DFT results

Compound, Symmetry, Theory, Result
YSn4, Imma, DFT (r2SCAN), worst-axis resistivity scaling figure of merit ρ0 × λ 18.4 ×10⁻¹⁶ Ω m²
MgCdPu2O8, Cmmm, DFT (r2SCAN), heat of formation -2.49 eV atom⁻¹
Ge2WF8, P-1, r2SCAN+U+rVV10, elastic constant C24 -8.7 GPa; elastic constant C25 0.2 GPa; elastic constant C26 -6.1 GPa; elastic constant C34 -5.8 GPa; elastic constant C35 -1.4 GPa; elastic constant C36 -4.6 GPa
FeLi3O4, "P2/c, No. 13", r2SCAN+U, cell volume per atom 8.2 Å³ per atom
MoRhGaO6, "P42nm, No. 102", r2SCAN shifted to the HSE06 gap, calculated blueshift of the absorption onset from the bandgap 0.09 eV; lowest photon energy with direct absorption coefficient α_dir ≥ 10 μm⁻¹ 2.18 eV; direct contribution to the absorption coefficient at 589 nm 6.1 per μm; ideal solar cell efficiency for a 0.5 μm thick absorber with direct absorption only 28.8 %
Rb3AsF6Cl2, "C2/m, No. 12", DFT (r2SCAN), b-axis electron effective mass 0.97 m0; me* (10° from [001]) 1.1 m0; effective electron mass at 10° to the a* axis 1.2 m0
Rb2CrBr2Cl2, Cmce, hybrid DFT (HSE06), calculated bandgap 2.86 eV
Ga3Pd2Rh3, "Immm, No. 71", DFT (r2SCAN), "ωp 3.76 eV; Fermi-surface rms average of vF 3.31 ×10⁵ m/s; interconnect figure of merit ρλ 14.0 ×10⁻¹⁶ Ω m²; lowest free-carrier plasma energy 3.08 eV; ωp,max 4.41 eV; best-axis ρλ 9.91 ×10⁻¹⁶ Ω m²"